Computed values

MgHfPtZn [F-43m]; LDA; bulk modulus B: 146 GPa
Pd-Zn-In compound PdZnIn$_4$ [P4/mmm, tetragonal]; PBEsol; bulk modulus B: 67 GPa
V-Rh-Co compound VRhCo$_4$ [F$\bar{4}$3m, cubic]; PBEsol (remark: doubtful); bulk modulus B: 228 GPa
palladium silicide (Pd$_3$Si$_2$) [P$\bar{3}$m1, trigonal]; PET-OMAD-S (machine-learned potential); bulk modulus B: 156 GPa